First-principles data

Calculations on Ag4In2Al [Cm] with DFT-r2SCAN yield a single-crystal elastic constant C46 of 7.3 GPa.
With DFT-r2SCAN, we obtain for Ga-1212 (Sr2YCu2GaO7) a single-crystal elastic constant C44 of 70.0 GPa, a single-crystal elastic constant C55 of 50.3 GPa and a single-crystal elastic constant C66 of 53.4 GPa.
With DFT-r2SCAN, we obtain for Zr2Fe2Ge2C [C2/m] a single-crystal elastic constant C44 of 135 GPa, a single-crystal elastic constant C55 of 79.9 GPa, a single-crystal elastic constant C66 of 94.1 GPa, a single-crystal elastic constant C15 of 11.0 GPa, a single-crystal elastic constant C25 of 1.7 GPa and a single-crystal elastic constant C35 of -11.9 GPa.
With DFT-r2SCAN, we obtain for CaPd5Si2 [Immm] a single-crystal elastic constant C11 of 164 GPa, a single-crystal elastic constant C12 of 96.5 GPa, a single-crystal elastic constant C13 of 97.6 GPa, a single-crystal elastic constant C22 of 238 GPa, a single-crystal elastic constant C23 of 107 GPa and a single-crystal elastic constant C33 of 163 GPa.
With DFT-r2SCAN, we obtain for Ca2Ir3Sn [R-3m] a single-crystal elastic constant C11 of 224 GPa, a single-crystal elastic constant C12 of 107 GPa, a single-crystal elastic constant C13 of 97.5 GPa, a single-crystal elastic constant C33 of 245 GPa, a single-crystal elastic constant C44 of 49.0 GPa and a single-crystal elastic constant C14 of 14.0 GPa.
Calculations on La3GaO [Pm-3m] with r²SCAN+rVV10 yield a single-crystal elastic constant C11 of 145 GPa, a single-crystal elastic constant C12 of 40.3 GPa and a single-crystal elastic constant C44 of 34.0 GPa.
Calculations on Na2SrCl4 [Cmcm] with r²SCAN+rVV10 yield a single-crystal elastic constant C44 of 12.6 GPa, a single-crystal elastic constant C55 of 15.9 GPa and a single-crystal elastic constant C66 of 19.6 GPa.
With DFT-r2SCAN, we obtain for La2CoAgZn [P4/mmm] a single-crystal elastic constant C11 of 101 GPa, a single-crystal elastic constant C12 of 34.0 GPa, a single-crystal elastic constant C13 of 25.6 GPa, a single-crystal elastic constant C33 of 141 GPa, a single-crystal elastic constant C44 of 11.9 GPa and a single-crystal elastic constant C66 of 25.8 GPa.